aluminum-doped 4H-SiC with a doping concentration of 10^16.1 cm⁻³, grown at 1600 °C and anion share 1
functional: VASP (PBEsol)
base-10 logarithm of the hole concentration per cm³: 16.02
acceptor level EA: 0.160 eV
log10 of the solubility limit in cm⁻³: 20.13
solute supersaturation Δμ: -1.94 eV

WS2, doped with 10^18 cm⁻³ Nb, grown at 900 °C with anion share 1
functional: VASP (PBEsol with hybrid band edges)
base-10 logarithm of the hole concentration per cm³: 16.98
acceptor level EA: 0.186 eV
log10 of the solubility limit in cm⁻³: 20.38
solute supersaturation Δμ: -1.08 eV

ZnTe doped with lithium (10^20.65 cm⁻³) and aluminum (10^20.6 cm⁻³) and annealed at 500 °C following growth at 1000 °C in 10^−1 bar of hydrogen with anion share 1
functional: VASP (PBEsol with hybrid band edges)
base-10 logarithm of the hole concentration per cm³: 18.29
log10 of the solubility limit in cm⁻³: 21.17
solute supersaturation Δμ: -0.156 eV